Computed values

vdW-DF-C09 predicts that Y2Bi2Se3Te3 (Cm) (-3% equibiaxial strain in (100)) has a theoretical E_gap of 1.13 eV.

DFT-PBEsol gives CaH2 (Fm-3m) (at 4.5 GPa) a theoretical E_gap of 0.00 eV.

DFT-PBEsol predicts that SrYMg4 (P6_3mc) (at the lattice parameters of SrCaMg4) has a theoretical E_gap of 0.00 eV.

DFT (LDA) gives ZnSiN2 (zinc silicon nitride) (P-6m2) (at the lattice parameters of ZnGeN2) (remark: doubtful: it relaxed to a cell whose proportions differ from the given one's by over 8%) a theoretical E_gap of 0.00 eV.